First-principles data

tetragonal P42/nmc Hf₀.₅Zr₀.₅O₂ with Mg substituting 3.12% of the cation sites and charge-compensating vacancies on 1.56% of the O sites, lattice-matched to the polar phase's (001) plane under -1% biaxial strain, own minimum-energy orientation, cation disorder from a single Zr₁₆Hf₁₅MgO₆₃ SQS by HSE06 on r2SCAN+rVV10 geometries (remark: not checked against measurements) -> highest filled level relative to the polar Pca21 film's (aligned at the anions) -0.07 eV, lowest empty level relative to the polar Pca21 film's (aligned at the anions) 0.39 eV